Simulation summary

titanium monosilicide (TiSi) [Cmmm, orthorhombic], (100) biaxial strain, ε$_∥$ = +2.4%, ε$_⊥$ = 0 by WC → density of states within about 0.2 eV of the Fermi energy 0.593 states/eV per atom
Si$_2$CSn [Pmm2, orthorhombic], at a pressure of 6 GPa by optB86b-vdW → density of states within about 0.2 eV of the Fermi energy 0.246 states/eV per atom, Fermi velocity averaged over the Fermi surface 8.564 10⁵ m/s
FeCo$_3$ [P4/mmm, tetragonal] by DFT-r2SCAN → density of states within about 0.2 eV of the Fermi energy 0.631 states/eV per atom, Fermi velocity averaged over the Fermi surface 4.224 10⁵ m/s, spin polarization near the Fermi level -63.34 %, largest on-site spin moment 2.833 μB
Ta$_2$CN [P3m1, trigonal], (0001)-plane biaxial strain: -3% by DFT-PBE → density of states within about 0.2 eV of the Fermi energy 0.547 states/eV per atom, Fermi velocity averaged over the Fermi surface 3.739 10⁵ m/s, strain energy E$_s$ 21.73 meV per atom, mean in-plane stress (negative in compression) -9.221 GPa
SnMoS4 [Cm], -3% biaxial strain in the (100) plane by revPBE → density of states within about 0.2 eV of the Fermi energy 0.368 states/eV per atom
PbZnSSe [P4/mmm, tetragonal] by rSCAN → density of states within about 0.2 eV of the Fermi energy 0.172 states/eV per atom, Fermi velocity averaged over the Fermi surface 7.743 10⁵ m/s
Hf$_2$TiVN$_4$ [P4mm, tetragonal], -3.6% strain applied along the [100] axis by DFT-r2SCAN → density of states within about 0.2 eV of the Fermi energy 0.483 states/eV per atom, uniaxial stress σ (positive in tension) -16.64 GPa
zirconium monophosphide (ZrP) [P6$_3$/mmc, hexagonal], in the ZrAs lattice by DFT (LDA) → density of states within about 0.2 eV of the Fermi energy 0.311 states/eV per atom
NbCu [P4/mmm, tetragonal] by DFT-PBEsol → density of states within about 0.2 eV of the Fermi energy 0.836 states/eV per atom, Fermi velocity averaged over the Fermi surface 5.438 10⁵ m/s, isotropic shear modulus μ (Hill approximation) 58.24 GPa, polycrystalline Young's modulus (Hill) 157.9 GPa, elastic stiffness coefficient c$_{11}$ 263.1 GPa, elastic stiffness coefficient c$_{12}$ 142.3 GPa
CoNiAl$_2$ [Cmmm, orthorhombic], (001)-plane biaxial strain: +1% by DFT-PBEsol → density of states within about 0.2 eV of the Fermi energy 0.592 states/eV per atom, strain energy E$_s$ 1.511 meV per atom, mean in-plane stress (negative in compression) 2.329 GPa
AuCuIn$_2$Sn$_4$ [P$\bar{3}$m1, trigonal] by PBE+D3 → density of states within about 0.2 eV of the Fermi energy 0.360 states/eV per atom
Heusler Rh2CuSn [Fm-3m] by DFT-r2SCAN → density of states within about 0.2 eV of the Fermi energy 0.370 states/eV per atom, Fermi velocity averaged over the Fermi surface 5.534 10⁵ m/s
Ta$_2$Ag [I4/mcm, tetragonal], in the Ta$_2$Ni lattice by DFT (LDA) → density of states within about 0.2 eV of the Fermi energy 0.634 states/eV per atom
TlInAsBr [Fmmm, orthorhombic], (001)-plane biaxial strain: +1.5% by DFT-PBE → density of states within about 0.2 eV of the Fermi energy 0.154 states/eV per atom, strain energy E$_s$ 1.853 meV per atom, mean in-plane stress (negative in compression) 0.645 GPa
NiSi [Pmmn], +0.5% uniaxial strain along [010] by DFT-PBE → density of states within about 0.2 eV of the Fermi energy 0.277 states/eV per atom, Fermi velocity averaged over the Fermi surface 5.796 10⁵ m/s
Nb$_2$NAsO [P2/m, monoclinic], at a pressure of 6 GPa by TPSS → density of states within about 0.2 eV of the Fermi energy 0.474 states/eV per atom